When Cu₃SnF₈ [C222, no. 21] is calculated with r2SCAN+U, the field gradient Vzz (Sn) is -3.92 ×10²¹ V/m² and the field gradient's asymmetry (Sn) is 0.76.
When Rb₃PaSb₃Se₈ [R3̄m, no. 166] is calculated with r2SCAN+rVV10, the field gradient Vzz (Rb) is -4.83 ×10²¹ V/m², the field gradient's asymmetry (Rb) is 0.48, the quadrupole coupling size (Rb) is 15.6 MHz, the highest NQR line (Rb) is 8.08 MHz, the field gradient Vzz (Sb) is 3.19 ×10²¹ V/m² and the field gradient's asymmetry (Sb) is 0.09.
We ran DFT-r2SCAN on Ca₃CuAl₄ [Pmmn, no. 59] and found that its field gradient Vzz (Cu) is -4.16 ×10²¹ V/m², its field gradient's asymmetry (Cu) is 0.74, its quadrupole coupling size (Cu) is 22.1 MHz and its highest NQR line (Cu) is 12.0 MHz.
When ordered Ba₀.₂₅Sr₀.₂₅Ca₀.₅Cl₂ [P2/m, no. 10] is calculated with r2SCAN+rVV10, the field gradient Vzz (Ba) is 4.43 ×10²¹ V/m², the field gradient's asymmetry (Ba) is 0.33, the quadrupole coupling size (Ba) is 25.3 MHz, the highest NQR line (Ba) is 12.9 MHz, the field gradient Vzz (Sr) is 2.70 ×10²¹ V/m² and the field gradient's asymmetry (Sr) is 0.46.
When Sr₂Y₂Sn₂O [I4/mmm, no. 139] is calculated with DFT-r2SCAN, the field gradient Vzz (Sn) is -2.35 ×10²¹ V/m², the field gradient's asymmetry (Sn) is 0.00, the field gradient Vzz (O) is 0.93 ×10²¹ V/m², the field gradient's asymmetry (O) is 0.00, the quadrupole coupling size (O) is 0.576 MHz and the highest NQR line (O) is 0.173 MHz.
We ran r2SCAN+U+rVV10 on PbMn₂I₈ [C2/m, no. 12] and found that its field gradient Vzz (Pb) is 14.4 ×10²¹ V/m², its field gradient's asymmetry (Pb) is 0.17, its field gradient Vzz (Mn) is 6.04 ×10²¹ V/m², its field gradient's asymmetry (Mn) is 0.05, its quadrupole coupling size (Mn) is 48.2 MHz and its highest NQR line (Mn) is 14.5 MHz.
We ran r2SCAN+rVV10 on Cs2Rb2HgSb2 [R-3m] and found that its field gradient Vzz (Cs) is 8.95 ×10²¹ V/m², its field gradient's asymmetry (Cs) is 0.00, its quadrupole coupling size (Cs) is 0.743 MHz, its highest NQR line (Cs) is 0.159 MHz, its field gradient Vzz (Rb) is 1.45 ×10²¹ V/m² and its field gradient's asymmetry (Rb) is 0.00.
When La₄IrAg₂ [C2/m, no. 12] is calculated with DFT-r2SCAN, the field gradient Vzz (Ag) is 7.11 ×10²¹ V/m² and the field gradient's asymmetry (Ag) is 0.19.
When PaIO₆ [R3̄, no. 148] is calculated with DFT-r2SCAN, the field gradient Vzz (O) is 14.5 ×10²¹ V/m², the field gradient's asymmetry (O) is 0.04, the quadrupole coupling size (O) is 8.96 MHz and the highest NQR line (O) is 2.69 MHz.
We ran r2SCAN+rVV10 on Y2MgSe4 [Fd-3m] and found that its field gradient Vzz (Y) is 0.84 ×10²¹ V/m², its field gradient's asymmetry (Y) is 0.00, its field gradient Vzz (Mg) is 0.00 ×10²¹ V/m², its field gradient Vzz (Se) is 6.76 ×10²¹ V/m² and its field gradient's asymmetry (Se) is 0.00.
We ran DFT-r2SCAN on CaSbO₂I [Cmcm, no. 63] and found that its field gradient Vzz (I) is 9.28 ×10²¹ V/m², its field gradient's asymmetry (I) is 0.35, its quadrupole coupling size (I) is 154 MHz and its highest NQR line (I) is 45.3 MHz.
When CuV6O15 [P-1] is calculated with r2SCAN+U, the field gradient Vzz (Cu) is 2.52 ×10²¹ V/m², the field gradient's asymmetry (Cu) is 0.48, the quadrupole coupling size (Cu) is 13.4 MHz and the highest NQR line (Cu) is 6.97 MHz.